Li3RuH7 (P42/mnm, #136) was studied in r2SCAN, where its mean atomic volume equals 8 Å³/atom.

La2MgN2I2 (I4/mmm) was studied in r²SCAN+rVV10, where its mean atomic volume equals 24 Å³/atom.

Within r2SCAN, Mg2CrPd5 (Pbam, #55) is found to have a mean atomic volume of 15 Å³/atom.

Within r2SCAN, AgAu14Sn (P4/mmm, #123) is found to have a mean atomic volume of 18 Å³/atom.

SrMg3GeN4 (Cm, #8) was studied in r2SCAN, where its mean atomic volume equals 13 Å³/atom.

Within r2SCAN, ZrRhGe (P-62m, #189) is found to have a mean atomic volume of 17 Å³/atom.

La2NiZnGe4 (Amm2, #38) was studied in r2SCAN, where its mean atomic volume equals 20 Å³/atom.

DyRhSn (P-62m, #189) was studied in r2SCAN, where its mean atomic volume equals 21 Å³/atom.

K3Tl2InO6 (C2/m, #12) was studied in r2SCAN, where its mean atomic volume equals 15 Å³/atom.

PdPt3Sb8 (R-3, #148) was studied in r2SCAN, where its mean atomic volume equals 23 Å³/atom.

Sr2Zn4Ga3Si (P-4m2, #115) was studied in r2SCAN, where its mean atomic volume equals 20 Å³/atom.

Within r²SCAN+U, Rb3Pu2Br8 (C2/m) is found to have a mean atomic volume of 44 Å³/atom.

YSc2Hf (C2/m, #12) was studied in r2SCAN, where its mean atomic volume equals 26 Å³/atom.

CaCuSbTe3 (P21/m, #11) was studied in r²SCAN+rVV10, where its mean atomic volume equals 29 Å³/atom.

Within r²SCAN+rVV10, CsRb4CuO2Se (P4/mmm, #123) is found to have a mean atomic volume of 32 Å³/atom.

Ba2Pd5Bi3 (Ibam, #72) was studied in r²SCAN+rVV10, where its mean atomic volume equals 25 Å³/atom.